DFT results

(2×1) reconstruction of clean Si(001), band of the Ge-Si stretch of SiH2 bonded to C and Ge (one mode per cell) at the reacting site after the step SiH3CH3(g) → SiH2CH3* + H* (at neighbouring atoms of two dimers in one row (bare Ge and bare Ge)), 2.4 nm² cell; rev-vdW-DF2 (remark: not checked against measurements; the product may have lower forms); IIR per cell (E ⊥ surface) 0.2 km/mol
(101) surface of α-cristobalite SiO2 with 4.9 Q³ silanols/nm², band of the Si-O stretch of OH bonded to Si (mixed with the bend of OH bonded to Si; motion of the slab's own bonds; the lower in wavenumber of 2 such; 7 modes per cell), 1.6 nm² cell; rev-vdW-DF2 (remark: not checked against measurements); IIR per cell (E ⊥ surface) 7.3 km/mol